Computed values

Compound  Space group  Case  Functional  Remark  Result
ZnAlPS  Pca21  (010) surface  r2SCAN  -  ionization energy 5.8 eV
Sc₃NaS₄  R-3m  -  r2SCAN  -  mean surface energy of the equilibrium shape 0.55 J/m²; flatness of the equilibrium shape 1.049; elongation of the equilibrium shape 1; sphericity of the equilibrium shape 0.83; formation energy of a 5 nm particle -1.971 eV per atom
ZnHg₃Mg₈S₁₂(11-1) surface  P1  -  r2SCAN  -  surface energy 0.6 J/m2
Ca₃BO₃As  P6₃/mmc  -  r2SCAN+rVV10  -  formation energy -2.7 eV/atom
BiAgK₂Cl₆  Fm-3m  -  HSE06  -  calculated band gap 2.7 eV
Nb5Ge  Cmmm  -  LDA  -  volume 17 Å³/atom
ordered Mg₀.₂₅Zn₀.₇₅O  Cm  -  r2SCANh  -  net magnetic moment 0.0 μB/atom
ZnNi₃B₂(001) surface  C2/m  -  r2SCAN  on (001), nearest to Ni  barrier to splitting gaseous H2 in r2SCAN 0.49 eV; transition-state energy for splitting H2 in r2SCAN 0.49 eV
Al₂Zn₅S₈  I-4m2  beryllium interstitial (Beᵢ)  the study of a defect in DD-RSH-CAM (with r2SCAN's lattice and size correction)  -  defect's donor level by DD-RSH-CAM, below the conduction-band bottom 0.51 eV; defect's deepest level by DD-RSH-CAM, from the nearer band edge 0.51 eV
Au₃Mg₂Ba  P6/mmm  -  r2SCAN  -  shear modulus 25 GPa; Young's modulus 67 GPa
ordered ZnSe₀.₂S₀.₈  I-4  -  r2SCAN  -  volume 20 Å³/atom
SnGa₄Sb₂Se  I-42m  -  r2SCAN  -  shear modulus 31 GPa; Young's modulus 77 GPa
GaNiNb₄(310) surface  P4/mcc  spin polarisation off  r2SCAN  -  surface energy 2.6 J/m2
Ga₂TcHf₂(100) surface  P4/mbm  -  r2SCAN  -  work function 3.7 eV
Ag18Bi5IrSe18  P1  -  r2SCAN+rVV10  -  formation energy -0.2 eV/atom
MgSc₂C  R-3m  spin polarisation off  r2SCAN  -  volume 19 Å³/atom
CeSiO₄(100) surface  I4₁/amd  -  r2SCAN  -  surface energy 0.8 J/m2
Sc2MoO6  P321  -  r2SCAN  -  volume 12 Å³/atom
Mg3In2Se6  R3  -  r2SCAN+rVV10  -  shear modulus 15 GPa; Young's modulus 40 GPa
ordered GdI₀.₅Cl₂.₅  Pm  -  r2SCAN  -  volume 29 Å³/atom
U₂YO₇  R-3m  -  r2SCAN  -  net magnetic moment 0.1 μB/atom
PtIr₂La₆  P-31m  -  PBEsol  -  bulk modulus 57 GPa
NiCo₂  I4/mmm  -  r2SCAN  -  shear modulus 107 GPa; Young's modulus 275 GPa
DyIr2Si2  P4/nmm  -  r2SCAN  -  elongation of the equilibrium shape 1; flatness of the equilibrium shape 1.015; share of the equilibrium shape on its main form of face 39 %; mean surface energy of the equilibrium shape 1.83 J/m²; formation energy of a 5 nm particle -0.922 eV per atom; sphericity of the equilibrium shape 0.96